DFT results

| Compound | Symmetry | Case | Method | Remark | Result |
|---|---|---|---|---|---|
| β-Si3N4 | P63/m, No. 176 | defect pair of carbon on the silicon site and phosphorus on the silicon site (C_Si–P_Si), charge 0, spin 1/2, about C1 symmetry, nucleus: N with 1 P at 1.54 Å and 1 Si at 1.66 Å, 2.51 Å from the atom with the most spin | r²SCAN on HSE06 geometries | in a test radical the isotropic part was over 25% off the all-electron value | isotropic part of the nitrogen-14 hyperfine tensor 15.8 MHz; dipolar hyperfine coupling T of ¹⁴N (A∥ = A_iso + 2T) 1.15 MHz |
| Ga1 N1 | - | arsenic on the gallium site (As_Ga), charge +1, spin 1/2, about C3v symmetry, nucleus: N with 1 As at 1.91 Å and 3 Ga at 1.99 to 2.01 Å, 3.36 Å from the atom with the most spin, mean of 3 alike | HSE | this charge is never the stable one | isotropic part of the nitrogen-14 hyperfine tensor 47.9 MHz; dipolar hyperfine coupling T of ¹⁴N (A∥ = A_iso + 2T) 5.40 MHz; quadrupolar coupling constant CQ for nitrogen-14 1.89 MHz; EFG asymmetry parameter η 0.02; spin-up minus spin-down electron count in the atom's Voronoi cell 0.109 electrons; l = 0 projected spin population in the atom's PAW sphere 0.016 electrons |